Simulation summary

Q: What does SCAN give for reidite (ZrSiO₄) (space group No. 88)?
A: The theoretical direct band gap is 4.82 eV and the theoretical band gap including spin-orbit coupling is 4.73 eV.
Experiment gives ZrSiO4 (body-centred tetragonal, I41/amd) a band gap of 6.5 eV (approximate).

Q: What does HSE06 give for AcBi3S6 (space group P21/m)?
A: The theoretical direct band gap is 1.92 eV.

Q: What does HSE06 give for monoclinic SrGa₄O₇ (space group No. 15)?
A: The theoretical direct band gap is 4.36 eV.

Q: What does r2SCAN+U give for Cu₂FeO₂(BO₃) ludwigite?
A: The theoretical direct band gap is 1.22 eV.

Task: estimate the HSE06 result for orthorhombic CsKTe₃ (space group No. 36).
Answer: theoretical direct band gap 1.18 eV, theoretical density 4.20 g cm⁻³ and ΔE vs. competing phases 24 meV atom⁻¹

Task: estimate the HSE06 result for monoclinic In₂Ti₂O₇ (space group No. 12).
Answer: theoretical direct band gap 4.86 eV

Task: estimate the HSE06 result for Ca4Se3Cl2 (space group R-3m).
Answer: theoretical direct band gap 4.36 eV

Q: What does HSE06 give for rhombohedral Ba₂Sr(AsO₄)₂ (space group No. 166)?
A: The theoretical direct band gap is 6.46 eV.

Q: What does HSE06 give for triclinic Mn₆SbO₁₂ (space group No. 2)?
A: The theoretical direct band gap is 0.83 eV, the theoretical density is 5.46 g cm⁻³ and the ΔE vs. competing phases is 96 meV atom⁻¹.

Q: What does HSE06 give for orthorhombic ScAsTe (space group No. 62)?
A: The theoretical direct band gap is 0.60 eV.

Task: estimate the HSE06 result for rhombohedral Mg₄TeSe₃ (space group No. 166).
Answer: theoretical direct band gap 2.10 eV

Task: estimate the HSE06 result for K2HgSnS4 (space group I-42m).
Answer: theoretical direct band gap 2.93 eV and theoretical band gap including spin-orbit coupling 2.91 eV

Q: What does HSE06 give for rhombohedral ScGa₃S₆ (space group No. 146)?
A: The theoretical direct band gap is 2.21 eV.

Q: What does HSE06+D3 give for monoclinic GeSeS (space group No. 14)?
A: The theoretical direct band gap is 2.87 eV, the theoretical band gap including spin-orbit coupling is 2.47 eV, the theoretical density is 4.15 g cm⁻³ and the ΔE vs. competing phases is 6 meV atom⁻¹.
When GeSeS (β) is measured, the density is 3.6 g/cm³ (after shock compression).

Task: estimate the HSE06 result for orthorhombic Bi₂Fe₄O₉ (space group No. 55).
Answer: theoretical direct band gap 3.60 eV, theoretical density 6.36 g cm⁻³ and ΔE vs. competing phases -17 meV atom⁻¹
When it is measured, the density is 6530 kg/m³. When Bi2Fe4O9 (Pbam) is measured, the smallest direct gap is 2.8 eV (film, optical).

Task: estimate the HSE06 result for cubic K₂Sn₂O₃.
Answer: theoretical direct band gap 1.79 eV and theoretical band gap including spin-orbit coupling 1.65 eV